Calculated properties

compound & symmetry & measured & theory & result \\
\hline
yttrium dicarbide & I4/mmm, tetragonal & - & PBE & density of states within about 0.2 eV of the Fermi level 0.429 states/eV per atom; mean Fermi velocity 5.650 10⁵ m/s; Drude plasma energy (mean over directions) 6.582 eV; Drude plasma energy (in the basal plane) 7.861 eV; Drude plasma energy (along c) 2.524 eV; resistivity times mean free path, ρλ (mean over directions) 8.294 10⁻¹⁶ Ω m² \\
wolfram & Im$\bar{3}$m, cubic & shear modulus = 150 GPa (approximate), Young's modulus = 405 GPa (293 K), C11 = 501 GPa (bcc, single crystal, 298 K), C12 = 198 GPa (bcc, single crystal, 298 K) & PBE & density of states within about 0.2 eV of the Fermi level 0.447 states/eV per atom; mean Fermi velocity 7.889 10⁵ m/s; shear modulus (Hill average) 157.1 GPa; Young's modulus (Hill average) 403.2 GPa; elastic constant C11 526.9 GPa; elastic constant C12 202.2 GPa \\
Pt2PdRuSi4 & Pm & - & PW91 & density of states within about 0.2 eV of the Fermi level 0.278 states/eV per atom \\
BaSrCr2O6 & Fm-3m & - & r2SCAN & density of states within about 0.2 eV of the Fermi level 0.769 states/eV per atom; largest spin moment on one atom 1.957 μB \\